Crystal; System; Method; Remark; Result
a-InGaZnO4 (cooling rate 3 K/ps); Ga atom (bonded to 4 O at 1.82 to 1.87 Å), quenched structure 8, no defects; r2SCAN; "such values missed their lab check; a learned potential made the glass; the sign means little, as η is near 1"; "C_Q(⁷¹Ga) -13.6 MHz; η_Q 0.93"
amorphous In-Ga-Zn oxide (In:Ga:Zn = 2:2:1); Ga atom (bonded to 4 O at 1.79 to 1.89 Å), defect-free, quenched sample 4; LAK on r2SCAN geometries; "such values missed their lab check; a learned potential made the glass"; C_Q(⁷¹Ga) -12.7 MHz
amorphous-phase Ga2O3; "Ga atom (bonded to 5 O; 3.55 Å from the defect) at an O vacancy (charge 0; the missing O was bonded to 3 Ga; nearest metals Ga at 1.6 Å, Ga at 1.6 Å, Ga at 1.9 Å, Ga at 3.4 Å and Ga at 3.5 Å)"; HSE06 on r2SCAN geometries; "such values missed their lab check; a learned potential made the glass"; C_Q(⁷¹Ga) 17.3 MHz
amorphous Ga-Zn mixed oxide with a molar Ga-to-Zn ratio of 5:1; Ga atom (bonded to 5 O at 1.83 to 2.18 Å), quenched structure 1, no defects; HSE06 on r2SCAN geometries; "such values missed their lab check; a learned potential made the glass"; C_Q(⁷¹Ga) 23.9 MHz
In-Ga-Zn oxide (amorphous, 3:2:1 metal atomic ratio); "Ga atom (bonded to 5 O; 2.51 Å from the defect) at interstitial H (charge -1; as a hydroxyl; nearest metals Zn at 2.3 Å, Ga at 2.5 Å, In at 2.7 Å, In at 2.7 Å and In at 2.7 Å)"; HSE06 on r2SCAN geometries; "such values missed their lab check; a learned potential made the glass; it may ionize in a larger cell; metals trap two of the electrons, and in HSE06 such forms are almost never as stable as charge +1; includes a lasting rearrangement of the glass"; C_Q(⁷¹Ga) 11.9 MHz
In-Ga-Zn oxide (amorphous, 1:4:1 metal atomic ratio); Ga atom (bonded to 4 O at 1.81 to 1.87 Å), quenched structure 1, no defects; HSE06 on r2SCAN geometries; "such values missed their lab check; a learned potential made the glass"; C_Q(⁷¹Ga) 19.1 MHz
amorphous In-Ga mixed oxide with a molar In-to-Ga ratio of 1:5; Ga atom (bonded to 4 O at 1.83 to 1.93 Å), quenched structure 2, no defects; LAK on r2SCAN geometries; "such values missed their lab check; a learned potential made the glass"; C_Q(⁷¹Ga) 13.6 MHz
In-Ga-Zn oxide (amorphous, 5:1:3 metal atomic ratio); Ga atom (bonded to 5 O at 1.87 to 2.07 Å), quenched structure 3, no defects; LAK on r2SCAN geometries; "such values missed their lab check; a learned potential made the glass"; C_Q(⁷¹Ga) -11.3 MHz
In-Ga-Zn oxide (amorphous, 1:2:1 metal atomic ratio); "Ga atom (bonded to 4 O; 3.58 Å from the defect) at an O vacancy holding two H (charge 0; as two H on metals; the missing O was bonded to 1 Ga and 3 Zn; nearest metals Zn at 1.7 Å, Zn at 1.9 Å, Zn at 1.9 Å, Ga at 2.4 Å and In at 3.5 Å)"; LAK on r2SCAN geometries; "such values missed their lab check; a learned potential made the glass; includes a lasting rearrangement of the glass"; C_Q(⁷¹Ga) 15.4 MHz
amorphous In-Ga-Zn oxide (In:Ga:Zn = 1:3:2); "Ga atom (bonded to 5 O; to 4 O without the defect; 2.78 Å from the defect) at an O vacancy (charge +2; the missing O was bonded to 1 In, 1 Ga and 1 Zn; nearest metals Zn at 2.4 Å, In at 2.5 Å, Ga at 2.8 Å, Zn at 3.1 Å and Zn at 3.3 Å)"; HSE06 on r2SCAN geometries; "such values missed their lab check; a learned potential made the glass"; C_Q(⁷¹Ga) 34.4 MHz
amorphous In-Ga oxide (In:Ga = 1:2); "Ga atom (bonded to 4 O; 3.43 Å from the defect) at an O vacancy (charge 0; the missing O was bonded to 1 In and 2 Ga; nearest metals Ga at 1.4 Å, Ga at 2.0 Å, In at 2.1 Å, Ga at 3.4 Å and Ga at 3.4 Å)"; r2SCAN; "such values missed their lab check; a learned potential made the glass"; "C_Q(⁷¹Ga) -16.4 MHz; η_Q 0.44"